- SnGeSiS6 [Cc, No. 9], at 2 GPa: PBE0@PBE calculated minimum direct band gap 3.483 eV
- Nb2SSe3 [P-6m2, No. 187]: GFN1-xTB (tight binding) lowest Γ-point phonon frequency excluding acoustic modes (imaginary reported as negative) -39.67 cm^-1
- KLiTa2O6 [R32, No. 155]: SevenNet-l3i5 (machine-learned potential) volume 12.4 Å3/atom
- SiGeO4 [P-421m]: HSE06 hybrid DFT calculated minimum direct band gap 4.605 eV
- HfZr5N6 [P-6m2, No. 187], +3.6% biaxial strain in the (10-10) plane: r2SCAN meta-GGA DOS near EF (about ±0.4 eV) 0.309 states/eV per atom, strain-induced change in total energy 50.66 meV per atom, half-trace of the in-plane stress tensor (compression negative) 17.77 GPa
- PbO [Pmn21, No. 31]: DFT-LDA (remark: doubtful) lowest Γ-point phonon frequency excluding acoustic modes (imaginary reported as negative) 52.91 cm^-1
- Zr2CoCu [Pm], -0.75% uniaxial strain along [001]: DFT (PBE) DOS near EF (about ±0.2 eV) 0.882 states/eV per atom, mean carrier speed at the Fermi energy 2.339 10⁵ m/s
- TaNbO5 [I4mm, No. 107]: DFT (PBE) (remark: doubtful: it includes the strain energy of another functional's geometry) heat of formation -2.65 eV/atom
- bcc Fe: DFT (PBE) C12 150.5 GPa, C44 106.0 GPa, maximum local spin moment 2.208 μ_B, Poisson's ratio from the Hill-averaged bulk and shear moduli 0.304, aggregate compressional wave velocity VP 6.176 km/s, transverse sound velocity vt of the polycrystalline aggregate 3.278 km/s; vs measured: C12 140 GPa (α, 298 K), C44 118 GPa (cubic, single crystal, 298 K, adiabatic), ordered moment 2.175 μB (α, for Fe, 300 K, spin moment), Poisson's ratio 0.279 (polycrystal), longitudinal speed of sound 5950 m/s (298 K, electrolytic iron), transverse speed of sound 3.2 km/s (isotropic average)
- KGaO2 [P4/mmm]: DFT-LDA (remark: doubtful: it includes the strain energy of another functional's geometry) heat of formation -1.67 eV/atom
- HgSnCO [R3m, No. 160]: WC volume 16.4 Å3/atom
- Na3AsSe4 [P-421c, No. 114], +0.75% biaxial strain in the (001) plane: DFT (PBEsol) volume 24.4 Å3/atom
- Mo3Cr3Ga2 [R32, No. 155], on the lattice of Mo3Cr3Si2: r2SCAN meta-GGA DOS near EF (about ±0.2 eV) 0.578 states/eV per atom
- ZrSi3O8 [R3m, No. 160]: DFT-LDA heat of formation -3.15 eV/atom
- TaNb2WC2 [P3m1], P3m1 order with 20% unlike pairs: DFT (PBE) calculated band-gap energy 0.00 eV
- WGe2SiO8 [Immm, No. 71]: PET-MAD-S 1.6 (machine-learned potential) (remark: without LO-TO splitting) maximum zone-center phonon frequency (no LO-TO splitting) 856 cm^-1